Within HSE06 hybrid DFT, boron at the magnesium position in periclase (magnesium oxide) (charge state -1, B relaxed off-center) is found to have an on-site force constant of B (softest direction) of 8.4 eV/Å², an on-site force constant of B (intermediate direction) of 8.4 eV/Å² and an on-site force constant of B (stiffest direction) of 26.1 eV/Å². Within r2SCAN meta-GGA, boron at the silicon position in 4H-silicon carbide in P6_3mc (4H host, defect with net charge -1 on the hexagonal silicon lattice site) is found to have an on-site force constant of B (softest direction) of 15.1 eV/Å², an on-site force constant of B (intermediate direction) of 15.8 eV/Å² and an on-site force constant of B (stiffest direction) of 15.8 eV/Å². Within r2SCAN meta-GGA, B on P's site in zinc-blende GaP in F-43m (charge -2) is found to have an on-site force constant of B (in any direction) of 15.0 eV/Å². Boron at the nitrogen position in wurtzite aluminum nitride (q = -2) was studied in HSE06 hybrid DFT, where its on-site force constant of B (softest direction) equals 20.5 eV/Å², its on-site force constant of B (intermediate direction) equals 27.8 eV/Å² and its on-site force constant of B (stiffest direction) equals 27.8 eV/Å². Within HSE06 hybrid DFT, B on In's site in zinc-blende InP in F-43m (neutral) is found to have an on-site force constant of B (in any direction) of 9.7 eV/Å². Within DFT (PBEsol), substitutional boron in C (carbon) in Fd-3m (charge state q = 0, spin S = 1/2) (remark: its small supercell probably lowers the symmetry; rough, as its electronic state depends on the k-points; the force constants are rough; sensitive to a small gap between the defect's levels) is found to have an on-site force constant of B (softest direction) of 33.2 eV/Å², an on-site force constant of B (intermediate direction) of 36.6 eV/Å² and an on-site force constant of B (stiffest direction) of 36.8 eV/Å². Within HSE06 hybrid DFT, boron at the aluminum position in B3 aluminum arsenide (zero net charge) is found to have an on-site force constant of B (in any direction) of 10.3 eV/Å². An interstitial boron atom in bixbyite indium oxide (q = +3) was studied in DFT (PBEsol), where its on-site force constant of B (softest direction) equals 23.4 eV/Å², its on-site force constant of B (intermediate direction) equals 28.9 eV/Å² and its on-site force constant of B (stiffest direction) equals 31.4 eV/Å². Boron at the zinc position in wurtzite zinc oxide (q = +1) was studied in HSE06 hybrid DFT, where its on-site force constant of B (softest direction) equals 21.7 eV/Å², its on-site force constant of B (intermediate direction) equals 21.7 eV/Å² and its on-site force constant of B (stiffest direction) equals 22.0 eV/Å². Boron at the nitrogen position in hexagonal gallium nitride (+4 charge state, B relaxes to an interstitial-like position next to the vacated site) was studied in HSE06 hybrid DFT (remark: from a small supercell, whose images affect the defect strongly; the force constants are rough), where its on-site force constant of B (softest direction) equals 16.5 eV/Å², its on-site force constant of B (intermediate direction) equals 34.4 eV/Å² and its on-site force constant of B (stiffest direction) equals 35.6 eV/Å². Boron at the gallium position in alpha-gallium oxide in R-3c (neutral, B relaxed off-center) was studied in HSE06 hybrid DFT, where its on-site force constant of B (softest direction) equals 15.5 eV/Å², its on-site force constant of B (intermediate direction) equals 41.9 eV/Å² and its on-site force constant of B (stiffest direction) equals 41.9 eV/Å².